tetragonal Sc<sub>3</sub>AuO (I4/mcm, tetragonal) by DFT-r2SCAN => electronic DOS at the Fermi energy 0.25 per eV per atom
Cu2NpBr6 (P21/c) by r2SCAN+rVV10 => nearest-neighbour Cu–Br distance 2.34 Å, nearest-neighbour Np–Br distance 2.78 Å
triclinic C<sub>11</sub>H<sub>14</sub>Ag<sub>2</sub>I<sub>3</sub>NS<sub>2</sub> (P-1, triclinic) by r2SCAN+rVV10 => V/N 13.5 A^3/atom
IrAg2Cl8 (C2/m) by DFT-HSE06 => computed min. direct gap 1.04 eV
monoclinic GdSbBr<sub>6</sub> (C2, monoclinic), 155Gd Mössbauer parameters by r2SCAN+rVV10 => gadolinium isomer shift δ<sub>IS</sub> (rel. to source in SmPd<sub>3</sub> matrix) 0.52 mm/s, Gd quadrupole coupling constant 1.04 mm/s, EFG tensor eigenvalue V<sub>zz</sub> for Gd 2.37 ×10²¹ V/m², EFG asymmetry parameter η at the Gd site 0.20
La5Co2Au2 (P-1) by DFT-r2SCAN => average volume of lanthanum atoms by Bader partitioning 24.7 Å^3, average volume of cobalt atoms by Bader partitioning 24.1 Å^3, average volume of gold atoms by Bader partitioning 33.3 Å^3
orthorhombic CrRuIr<sub>2</sub> (Pmm2, orthorhombic) by DFT-r2SCAN => absolute local spin moment on Cr including SOC 2.23 Bohr magnetons, absolute local spin moment on Ru including SOC 0.55 Bohr magnetons
murdochite-type Ni<sub>6</sub>MnO<sub>8</sub> by DFT-HSE06 => computed band-gap energy 3.41 eV
rhombohedral InAlO<sub>3</sub> (R-3, rhombohedral) by DFT-HSE06 => computed band-gap energy 4.33 eV
monoclinic Ta<sub>2</sub>CoP (P2<sub>1</sub>/m, monoclinic) by DFT-r2SCAN => elastic constant C<sub>11</sub> 453 GPa, elastic constant C<sub>12</sub> 177 GPa, elastic constant C<sub>13</sub> 155 GPa, elastic constant C<sub>22</sub> 395 GPa, elastic constant C<sub>23</sub> 190 GPa, elastic constant C<sub>33</sub> 372 GPa
orthorhombic TaI<sub>2</sub>Br<sub>2</sub> (Immm, orthorhombic) by r2SCAN+rVV10 => V/N 32.6 A^3/atom
Ca6Mg5Ga (Immm) by DFT-r2SCAN => formation enthalpy -0.15 eV per atom
tetragonal CsRb<sub>2</sub>CuO<sub>2</sub> (I4/mmm, tetragonal) by r2SCAN+rVV10 => m<sub>e</sub>* 0.50 m_0
monoclinic CsAu(SeO<sub>4</sub>)<sub>2</sub> (C2/m, monoclinic) by r2SCAN+SOC => valence-band spin splitting Δ<sub>v</sub> 0.00 meV, k-linear spin-splitting coefficient of the valence band 0.00 eV Å, SOC-induced conduction-band spin splitting 0.00 meV, conduction band spin splitting parameter α<sub>c</sub> 0.00 eV Å
rhombohedral LaPt<sub>2</sub>In (R-3m, rhombohedral) by DFT-r2SCAN => average volume of lanthanum atoms by Bader partitioning 21.1 Å^3, average volume of platinum atoms by Bader partitioning 25.2 Å^3, average volume of indium atoms by Bader partitioning 18.2 Å^3
GeSi2S6 (C2/c) by DFT-r2SCAN => Pugh's ratio B/G 1.40, speed of longitudinal sound waves 4.63 km s⁻¹, sound velocity v<sub>T</sub> (shear mode) 2.80 km s⁻¹, mean sound velocity v<sub>m</sub> 3.10 km s⁻¹, Debye characteristic temperature 325 K, minimum lattice thermal conductivity 0.71 W m-1 K-1
tetragonal TiTa<sub>5</sub>W<sub>2</sub> (I4/mmm, tetragonal) by DFT-r2SCAN => n(Ti 3d) per atom summed over filled states 2.8, occupied Ti 3d band centre relative to E<sub>F</sub> -1.24 eV, n(Ta 5d) per atom summed over filled states 4.0, occupied Ta 5d band centre relative to E<sub>F</sub> -1.85 eV, n(W 5d) per atom summed over filled states 5.0, occupied W 5d band centre relative to E<sub>F</sub> -2.09 eV
Sr2InTiS5 (Cmc21) by r2SCAN shifted to the HSE06 gap => computed absorption onset energy minus bandgap 0.12 eV, optical absorption edge at 10 μm⁻¹ (direct transitions only) 4.21 eV, α<sub>direct</sub> at λ = 589 nm 0.00 per μm, limiting efficiency of a 0.5-micrometre-thick solar cell based on the direct absorption spectrum 9.0 %
V2RuIr5 (Amm2) by DFT-r2SCAN => interband part of Im ε(ω) at a photon energy of 3 eV 36, interband part of Im ε(ω) at a photon energy of 5 eV 11
hexagonal Zr<sub>3</sub>Rh<sub>9</sub>Sn<sub>3</sub>Si<sub>2</sub> (P-62m, hexagonal) by DFT-r2SCAN => density of states at the Fermi level with spin-orbit coupling 0.41 per eV per atom
WCoPt6 (C2/m) by DFT-r2SCAN => elastic constant C<sub>46</sub> -15.7 GPa
tetragonal AgCu<sub>2</sub>SiS<sub>4</sub> (I-42m, tetragonal) by DFT-r2SCAN => mean Bader charge on silver atoms 0.48 e, mean Bader charge on copper atoms 0.62 e, mean Bader charge on silicon atoms 2.64 e, mean Bader charge on sulfur atoms -1.09 e
triclinic Fe<sub>2</sub>(NH<sub>3</sub>)<sub>10</sub>OCl<sub>4</sub>·8NH<sub>3</sub> (P-1, triclinic) by r2SCAN+U+rVV10 => dE_g/dP -39.9 meV/GPa, computed hydrostatic deformation potential of the gap (dE_g/dlnV) 0.58 eV, computed slope of the minimum direct gap vs. ln(V/V<sub>0</sub>) 0.57 eV, volume dependence of the magnetic moment, ∂ln m/∂ln V 0.00, modulus of hydrostatic compression 14.4 GPa
orthorhombic CaMgS<sub>2</sub> (Cmcm, orthorhombic) by r2SCAN shifted to the HSE06 gap => long-wavelength refractive index 2.11, electronic part of the relative permittivity (ε<sub>el</sub>) 4.45, 589 nm refractive index 2.18, optical birefringence (λ → ∞) 0.049, birefringence at 589 nm 0.058, reciprocal dispersive power 21